Calculated properties

Na3Dy2TmTe6 [C2/m] | r2SCAN+rVV10 | ΔE(VB1–VB2) 0.00 eV
Zr2Co2Sn [Cmmm] | DFT-r2SCAN | nearest-neighbour spacing d(Co–Co) 2.42 Å | nearest-neighbour bond length d(Co–Sn) 2.64 Å | nearest-neighbour bond length d(Zr–Co) 2.71 Å
CsBaNbSe4 [P21/m] | r2SCAN+rVV10 | size of the Ba NMR quadrupolar coupling CQ 37.2 MHz | maximum barium nuclear quadrupole resonance (NQR) frequency 20.9 MHz | Vzz(Nb) -3.46 ×10²¹ V/m² | EFG asymmetry (Nb) 0.04 | size of the Nb NMR quadrupolar coupling CQ 26.8 MHz | maximum niobium nuclear quadrupole resonance (NQR) frequency 4.46 MHz
GdDyS2Cl2 [Pmm2] | r2SCAN+rVV10 | electron band mass 7.80 m0
WMnPt2 [P4/mmm] | DFT-r2SCAN | nearest-neighbour spacing d(Mn–Mn) 2.76 Å | nearest-neighbour spacing d(Pt–Pt) 2.76 Å | nearest-neighbour spacing d(W–W) 2.76 Å
Y2Pt3AuGa4 [P-4m2] | DFT-r2SCAN | unscreened Drude ħω_p 4.92 eV | smallest principal value of unscreened ħω_p 2.91 eV | lowest plasmon frequency 14.61 eV | localized surface plasmon resonance quality factor −ε1/ε2 at 633 nm 0.64 | αs (opaque sample) 35 % | T_vis of a 10 nm film 38 %
La2TiRh4As3 [P-4m2] | DFT-r2SCAN | wavelength of the dip in R(λ) 450 nm | R_min at the reflectivity dip 45 %
Sr3Ag6Sb5 [Pmmn] | r2SCAN+rVV10 | computed band gap including spin-orbit coupling 0.00 eV
Rb2MgH3F [Immm] | DFT-r2SCAN | mean Bader basin volume V_Bader of Rb 27.5 Å^3 | mean Bader basin volume V_Bader of Mg 5.6 Å^3 | mean Bader basin volume V_Bader of H 14.9 Å^3 | mean Bader basin volume V_Bader of F 14.8 Å^3
SrLa2Rh [P63/mmc] | DFT-r2SCAN | ε2 at 0.5 eV excluding the intraband (Drude) term 52 | ε2 at 0.75 eV excluding the intraband (Drude) term 38 | ε2 at 1 eV excluding the intraband (Drude) term 26 | ε2 at 1.25 eV excluding the intraband (Drude) term 23 | ε2 at 1.5 eV excluding the intraband (Drude) term 19 | ε2 at 2 eV excluding the intraband (Drude) term 11
CeIrSb [Pnma] | DFT-r2SCAN (remark: metallic, and in good metals electrons carry most of the heat) | bulk/shear modulus ratio 2.43 | longitudinal sound velocity 3.97 km/s | shear-wave speed cs 2.05 km/s | average speed of sound 2.29 km/s | θD 242 K | theoretical minimum κL 0.56 W/mK
Ca2PdPt3Sn4 [P-4m2] | DFT-r2SCAN | Ca 3d partial density of states at the Fermi level per eV per Ca atom 0.36 | Pd 4d partial density of states at the Fermi level per eV per Pd atom 0.25 | Pt 5d partial density of states at the Fermi level per eV per Pt atom 0.25 | Sn 5s partial density of states at the Fermi level per eV per Sn atom 0.043 | Sn 5p partial density of states at the Fermi level per eV per Sn atom 0.45
V5Ru2 [C2/m] | DFT-r2SCAN | volume 13 Å3/atom
RbTlMnBr4 [P21/m] | r2SCAN+U+rVV10 | average spin moment per Mn atom including induced moments 5 Bohr magnetons
Rb2Sc4O7 [P-31m] | r2SCAN shifted to the HSE06 gap | n⊥c (λ = 589 nm) 1.90 | n (E ∥ c, λ = 589 nm) 1.89
Cs2PdI2Cl4 [I4/mmm] | r2SCAN+rVV10 | Cl 3p orbital occupancy per atom 5.5 | barycentre of the filled part of the Cl 3p band referenced to the valence band edge Ev -2.27 eV